Simulation summary

cubic PaB12 (Fm-3m) by r²SCAN => calculated VBM–CBM gap 0.00 eV
rhombohedral Li3(O2)F (R-3m) by HSE => calculated VBM–CBM gap 4.76 eV
trigonal Li7Pb2 (P-3m1) by r²SCAN => calculated VBM–CBM gap 0.00 eV
AlB2-type MoB2 by r²SCAN => calculated VBM–CBM gap 0.00 eV; vs measured: band gap 0 eV (hexagonal, metallic, no gap)
orthorhombic LiAg2AsTeS3 (Pmn2_1) by HSE => calculated VBM–CBM gap 1.35 eV
cubic CsW2(NO2)F14 (Pa-3) by r2SCAN+rVV10 => calculated VBM–CBM gap 3.97 eV
rhombohedral Cu3AgSnP10 (R3m) by HSE => calculated VBM–CBM gap 1.22 eV
Bi2In3Sb4S12Cl3 (C2/m) by HSE => calculated VBM–CBM gap 1.98 eV
ZrAuTl (F-43m) by HSE => calculated VBM–CBM gap 0.53 eV
tetragonal ordered ZnTe0.5S0.5 (I-42d) by HSE => calculated VBM–CBM gap 2.42 eV; vs measured: ZnTe0.5S0.5 (alloy): band gap 2.36 eV
hexagonal BaIn2As2 (P6_3/mmc) by HSE06+D3 => calculated VBM–CBM gap 0.29 eV
rhombohedral LiGa6Si (R-3m) by HSE => calculated VBM–CBM gap 0.53 eV
Fe2F7 (Imma) by r2SCAN+U => calculated VBM–CBM gap 1.44 eV
monoclinic ordered K0.5Na0.5In0.25Al0.75BiSb3 (Pm) by r2SCAN+rVV10 => calculated VBM–CBM gap 0.52 eV
orthorhombic ScHf2TaO8 (Immm) by PBE0 => calculated VBM–CBM gap 5.83 eV
trigonal KYCd2Te4 (P-3m1) by DD-r2SCANH with spin-orbit coupling => calculated VBM–CBM gap 2.09 eV
rhombohedral DyBiO3 (R3c) by HSE (remark: 4f levels left out) => calculated VBM–CBM gap 4.44 eV
tetragonal Al2TeSe4 (I4/m) by DD-r2SCANH with spin-orbit coupling => calculated VBM–CBM gap 2.24 eV
triclinic Y8CoAl7W8O48 (P1) by HSE => calculated VBM–CBM gap 4.07 eV
rhombohedral RbPbNb3MoO12 (R3m) by r²SCAN => calculated VBM–CBM gap 2.53 eV
hexagonal Re3ON (P6_3mc) by r²SCAN => calculated VBM–CBM gap 0.00 eV
CsRb4SnP3 (P21/c) by r2SCAN+rVV10 => calculated VBM–CBM gap 1.10 eV
tetragonal Ag2CuSbSe4 (I-42m) by HSE => calculated VBM–CBM gap 0.32 eV
hexagonal RaPtBi (P-6m2) by r2SCAN+rVV10 => calculated VBM–CBM gap 0.00 eV